Crystal	Space group	System	Method	Result
CaSO4	P6222	-	r²SCAN+rVV10	magnetization M 0.00 μ_B/atom
Al9InMg5Te20	I-4	-	the study of doping limits (r²SCAN+rVV10, against HSE06's band edges)	n-type doping limit below the conduction band minimum 0.92 eV; p-type pinning level E_pin − E_VBM 1.12 eV; doping limit (lesser of n-type and p-type) 0.92 eV
Hf4La3KSb2Te2O24	P-3	face: (1 0 4)	r2SCAN	proportion of the equilibrium crystal habit covered by {104} faces 27 %
InBe2AsTe2	Cc	-	r²SCAN+rVV10	shear modulus of elasticity 36 GPa; Young's modulus (Y) 90 GPa
MoMgCa2O6	P21/c	-	PBEsol	shear modulus of elasticity 81 GPa; Young's modulus (Y) 205 GPa
Mg14CuGdSe16	Fmm2	-	r2SCAN	ρ 4.53 g cm⁻³
Au8PdRh6Ru9	P31m	-	r2SCAN	compression modulus 220 GPa
SnHf3O8	P2/c	-	r2SCAN	magnetization M 0.00 μ_B/atom
GaNaSb2	P42/mnm	-	HSE06	calculated band gap 0.58 eV
BaCr10O15	Cmce	-	r²SCAN+U	shear modulus of elasticity 88 GPa; Young's modulus (Y) 226 GPa
W2La5O12	C2/m	-	r²SCAN+U+rVV10	volume 15.2 Å³ per atom
M-type TaGdO4	-	-	r²SCAN, with HSE06's ε∞	static dielectric constant κ 19.3